Simulation summary

cubic InZrCu4 (F-43m) | SCAN | density of states within about 0.2 eV of the Fermi energy: 0.562 states/eV per atom
hexagonal SrLiBi (P63/mmc) | r2SCAN | formation energy per atom: -1.0 eV atom⁻¹
hexagonal KCaSb (P63/mmc), in the unit cell of KSrSb | HSE06 | calculated minimum direct band gap: 0.887 eV
orthorhombic Nb2PdSi2 (Immm), under uniaxial strain of +1.5% in the [100] direction, other dimensions fixed | HSE12s | calculated band-gap energy: 0.0 eV
Cd3Hg2Se5 (I-4m2), +1% uniaxial strain along [100] | PBEsol | volume per atom: 28 Å³/atom
tetragonal Sr2Ca (I4/mmm) | rSCAN | volume per atom: 52 Å³/atom
cubic Ba2CdIn (Fm-3m) | HSE06 | density of states within about 0.2 eV of the Fermi energy: 0.772 states/eV per atom | avg. Fermi velocity v_F: 4.764 10⁵ m/s
orthorhombic ordered RbLiTe0.5Se0.5 (Imma), uniaxial strain ε = -1% along [001] | PET-OMat-S (machine-learned potential) | volume per atom: 30 Å³/atom
tetragonal CaPtSiGe2 (I4mm), +2.4% equibiaxial strain in (110), other strain components zero | HSE06 | softest optical mode frequency at q = 0 (negative if unstable): 97.73 cm^-1
hexagonal SrMgAl4 (P6/mmm), uniaxial strain ε = +1% along [11-20] | mBEEF | volume per atom: 22 Å³/atom
ScAg3As2O8 (C2/m) | r2SCAN (remark: without LO-TO splitting) | maximum zone-center phonon frequency (no LO-TO splitting): 855 cm^-1
trigonal TaSi5C6 (P3m1) | PET-OMAD-S (machine-learned potential) | volume per atom: 11 Å³/atom
rhombohedral CaLuSe2 (R-3m) | PBEsol | elastic tensor component C13: 51.01 GPa | elastic tensor component C33: 109.1 GPa | elastic tensor component C44: 61.54 GPa | direction-averaged Drude plasma frequency: 4.735 eV | ħω_p,ab: 5.056 eV | Drude plasma energy ħω_p along the c axis: 4.018 eV
Hf2PdH2 (I4/mmm) | LDA | volume per atom: 12 Å³/atom
monoclinic CuAlTe2 (Pm), at 0.5 gigapascals | rVV10 | softest optical mode frequency at q = 0 (negative if unstable): 28.86 cm^-1
tetragonal Nb2Pt3Zn (P4/mmm) | r2SCAN | density of states within about 0.4 eV of the Fermi energy: 0.445 states/eV per atom | max. Γ phonon freq. (computed cell): 238.9 cm^-1
cubic Sr2RuAlO6 (Fm-3m) | LDA (remark: not the ground state) | density of states within about 0.2 eV of the Fermi energy: 0.505 states/eV per atom | spin polarization near E_F: -2.79 % | largest local magnetic moment (spin contribution): 0.979 μB
ScPdIn (Cmcm) | OFR2 | density of states within about 0.2 eV of the Fermi energy: 0.486 states/eV per atom
orthorhombic B2NP (Pmc21), (001) in-plane biaxial strain of +2.4% | PET-OMat-S (machine-learned potential) | isotropic average of the lattice thermal conductivity tensor at 300 K: 47.06 W m-1 K-1 | mean κ_lat of the monoisotopic crystal at T = 300 K: 48.97 W m-1 K-1
KRb3Cl4F4 (Amm2), +3.6% shear strain between [001] and [100] | M08-HX | calculated minimum direct band gap: 7.854 eV
Sn2GeS5Se (P3m1) | rVV10 (remark: doubtful: the gap is so narrow that the bands may be crossed or inverted) | calculated minimum direct band gap: 0.352 eV
orthorhombic ordered Hg0.75Cd0.25S0.5Se0.5 (Cmm2) | r2SCAN | D_calc: 7.045 g/cc | mean distance to the closest neighbouring atom: 2.588 angstrom | lattice constant a: 8.537 angstrom | cell parameter along the b axis: 8.545 angstrom | length of lattice vector c: 6.049 angstrom | average distance from the Cd site to its 4 nearest neighbors: 2.602 angstrom
Heusler LiAg2In | PBEsol | calculated band-gap energy: 0.0 eV
Rb3AgF4 (Immm) | vdW-DF3-opt2 | volume per atom: 20 Å³/atom
monoclinic Ti2Au3 (C2/m) | LDA | density of states within about 0.2 eV of the Fermi energy: 1.254 states/eV per atom | spin polarization near E_F: 21.99 % | largest local magnetic moment (spin contribution): 0.328 μB
monoclinic ZrSnS2Se2 (Pm) | r2SCAN (remark: doubtful: it includes the strain energy of another functional's geometry) | formation energy per atom: -1.0 eV atom⁻¹
rhombohedral PdPtNiSi3 (R3m) | PET-OMat-S (machine-learned potential) | volume per atom: 15 Å³/atom
orthorhombic VRh (Cmmm) | r2SCAN | lattice constant a: 5.736 angstrom | cell parameter along the b axis: 6.692 angstrom | length of lattice vector c: 2.788 angstrom | D_calc: 9.549 g/cc | mean distance to the closest neighbouring atom: 2.481 angstrom | longest V–neighbour distance in the first coordination sphere: 2.788 angstrom
hexagonal Mo2P3 (P-6m2) | HISS+SOC | density of states within about 0.2 eV of the Fermi energy: 0.143 states/eV per atom
cubic Cu3Ge (Pm-3m) | PBEsol | formation energy per atom: 0.0 eV atom⁻¹
cubic NiCuZnAl (F-43m) | r2SCAN | volume per atom: 12 Å³/atom
orthorhombic TiFe2Co2Au (Imm2), (001) in-plane biaxial strain of -1% | r2SCAN (remark: doubtful) | net spin moment: 1.2 μB/atom